Compound, Space group, Functional, Remark, Result
CaMg2WO6, R3, r2SCAN, -, high-frequency dielectric constant ε∞ 3.83; ionic dielectric constant 10.6; refractive index 1.96; Δn 0.036; below-gap reflectance 0.105; electronic polarizability αe 13.3 Å³ per formula unit
Pb1 Se2, "C2/m, No. 12", r2SCAN and r2SCAN+rVV10, has imaginary modes, high-frequency dielectric constant ε∞ 11.3; refractive index 3.36; Δn 0.519; below-gap reflectance 0.293; electronic polarizability αe 16.6 Å³ per formula unit; highest longitudinal-optic (LO) polar mode frequency 146 cm^-1
Fe1 Mg1 O10 Ti4, "Amm2, No. 38", r2SCAN+U and HSE06, -, high-frequency dielectric constant ε∞ 4.67; ionic dielectric constant 17.1; refractive index 2.16; Δn 0.081; below-gap reflectance 0.135; electronic polarizability αe 24.2 Å³ per formula unit
BaAg2F4, I41/a, HSE06, -, high-frequency dielectric constant ε∞ 2.68; refractive index 1.64; Δn 0.024; below-gap reflectance 0.058; electronic polarizability αe 10.5 Å³ per formula unit